Simulation summary

Formula, Case, Theory, Remark, Result
cubic Sc2O3, "Mg_Sc-N_O associate, ground-state structure at each charge state q", DD-r2SCAN, the supercell may bias an open shell's anisotropy; not checked against measurements, "slope of the formation energy with tensile biaxial strain in the (001) plane (charge +3, Fermi level at the valence band top, minimum over orientations) -120 meV/%; slope of the formation energy with tensile biaxial strain in the (001) plane (charge +3, Fermi level at the valence band top, maximum over orientations) -79 meV/%; slope of the formation energy with tensile strain under uniaxial stress along [110] (charge +3, Fermi level at the valence band top, minimum over orientations) -82 meV/%; slope of the formation energy with tensile strain under uniaxial stress along [110] (charge +3, Fermi level at the valence band top, maximum over orientations) -13 meV/%"
alpha-Al2O3, "Rh_i defect, ground-state structure at each charge state q", HSE06, the supercell may bias an open shell's anisotropy; not checked against measurements, "slope of the formation energy with tensile biaxial strain in the (001) plane (charge +1, Fermi level at the valence band top) -265 meV/%; slope of the formation energy with tensile strain under uniaxial stress along [100] (charge +1, Fermi level at the valence band top) -93 meV/%"